free-standing HfO₂ slab (parent phase: polar orthorhombic Pca21, orientation: (011), cation layers: 12), polar axis c, with 1 × (F⁻ added on the positive face and O replaced by F on the negative face) per 37 Å² cell; r²SCAN+rVV10 (remark: not checked against measurements); surface stress component parallel to the 5.22 Å lattice vector (positive = tensile) -0.12 N/m; in-plane surface stress normal to the 5.22 Å lattice vector (positive = tensile) 4.15 N/m; absolute shear surface stress along the 5.22 Å lattice vector 0.03 N/m